{"formula": "bare tetragonal SrTiO3(001), SrO-ended", "case": "recoil ejection of Sr from the surface, Sr atom 0.19 Å below the topmost atom, with 8 Sr-O bonds to the surface, 11.77 eV recoil along the outward surface normal, 1.21 nm² cell, 0 K, single trajectory", "xc": "r2SCAN molecular dynamics", "local moment μ_Sr (within atomic spheres, t = 10.14 fs) [Bohr magnetons]": 0.00, "local moment μ_Sr (within atomic spheres, t = 21.35 fs) [Bohr magnetons]": 0.00, "local moment μ_Sr (within atomic spheres, t = 33.5 fs) [Bohr magnetons]": 0.00, "local moment μ_Sr (within atomic spheres, t = 44.71 fs) [Bohr magnetons]": 0.00, "local moment μ_Sr (within atomic spheres, t = 60.47 fs) [Bohr magnetons]": 0.00, "local moment μ_Sr (within atomic spheres, t = 78.47 fs) [Bohr magnetons]": 0.00}